Computed values

We ran r²SCAN on VAlC2 in P3m1 and found that its calculated band gap is 0.00 eV.
When Ti2Co in I4/mmm (at 8 GPa) is calculated with r²SCAN, the density of states within about 0.2 eV of the Fermi level is 0.737 states/eV per atom, the mean Fermi velocity is 3.538 10⁵ m/s, the spin polarisation near the Fermi level is -0.16 % and the largest spin moment on one atom is 1.134 μB.
When VAu2 in I4/mmm is calculated with PET-OMat-S (machine-learned potential) (remark: not the ground state), the bulk modulus is 127 GPa.
When Ti3Mo2Pt in P4/mmm is calculated with EAM (force field), the lowest optical phonon at the zone centre (negative if imaginary) is 93.26 cm⁻¹.